formula & space group & system & functional & remark & result \\
\hline
Pt₂SnS₃Se₃ & #156 & - & r²SCAN+D3(BJ)-ATM & - & volume 21.6 Å³/atom \\
Nb₂VTiS₈ & #164 & - & rVV10 & - & energy of formation -1.17 eV/atom \\
TiNbAl6 & Cmme & at 8 GPa & PBEsol & - & density of states within about 0.4 eV of the Fermi level 0.298 states/eV per atom \\
Co3Ni2Cu2 & R3m & - & LDA & - & net moment 0.83 μB/atom \\
AgPdY₂ & #225 & keeping the Sc₂PdAg lattice & PBEsol & - & bulk modulus 170 GPa \\
V₂WTaC₄ & #12 & - & HSE06 & - & energy of formation -0.39 eV/atom \\
SrHOI & #12 & - & PBEsol & - & calculated band gap 3.84 eV \\
Hf₃Te₂Se & #155 & - & LDA & without LO-TO splitting & top optical phonon 210 cm-1 \\
Al₂Mg₆Sr & #123 & - & r2SCAN & - & calculated band gap 0.00 eV \\
Ga₃Pd₂Gd & #191 & keeping the GdPd₂Al₃ lattice & PBEsol & - & density of states within about 0.2 eV of the Fermi level 0.429 states/eV per atom; spin polarisation near the Fermi level -12.90 %; largest spin moment on one atom 7.002 μB \\
GaNbHfC & #6 & - & r2SCAN & - & volume 15.2 Å³/atom \\
Pd₇Co & #225 & - & PBEsol & - & density of states within about 0.2 eV of the Fermi level 1.643 states/eV per atom; spin polarisation near the Fermi level -50.41 %; shear modulus (Hill average) 70.33 GPa; Young's modulus (Hill average) 189.3 GPa; elastic constant C11 260.6 GPa; elastic constant C12 176.3 GPa \\
FeRu₂Ti₃ & #123 & under 6 GPa pressure & OFR2 & - & density of states within about 0.2 eV of the Fermi level 0.267 states/eV per atom \\
NiCo₂MoSi₅ & #8 & uniaxially strained by +1% along [001] & HSE06 & doubtful & calculated band gap 0.23 eV \\
WTa6 & I4/mmm & - & PET-OMat-S (machine-learned potential) & - & bulk modulus 195 GPa \\
ZnSnTe₂ & #156 & - & HSE06+D3(BJ) & doubtful: the gap is so narrow that the bands may be inverted & hole mass (harmonic mean over directions) 0.156 m_e \\
In4SeS & Amm2 & +1.5% biaxial strain in the (001) plane & MACE-MPA-0 (machine-learned potential) & - & volume 28.0 Å³/atom \\
Sc₂YLa₃O₆ & #12 & +1% uniaxial deformation along [001], cell otherwise fixed & optPBE-vdW & - & density of states within about 0.4 eV of the Fermi level 0.364 states/eV per atom \\
V3TaS2Se4Te2 & P3m1 & - & r²SCAN+D3(BJ) & - & net moment 0.31 μB/atom \\
CoFe₂LaC & #123 & - & PBEsol & - & bulk modulus 184 GPa \\
ZrVFe2Ir2Ga2 & P-4m2 & - & MACE-MPA-0 (machine-learned potential) & - & volume 14.3 Å³/atom \\
C₄H₈N₃O₄P & #1 & under 3 GPa pressure & HSE06+D3 & - & calculated smallest direct gap 4.495 eV \\
Ru₄CrV₅ & #123 & - & r2SCAN & - & energy of formation -0.28 eV/atom \\
SiSSe & #25 & - & rev-vdW-DF2 & doubtful: it relaxed to a cell whose proportions differ from the given one's by over 8% & bulk modulus 32 GPa \\